Calculated properties

* In<sub>2</sub>AlP<sub>2</sub>As(11-20) slab (space group P3m1), thickness t = 6.2 Å: RPBE ionization energy 5.11 eV
* cubic SrSi<sub>2</sub>, gallium dopant on a silicon site, 1 of 16 replaced: SevenNet-l3i5 (machine-learned potential) substitution energy -0.22 eV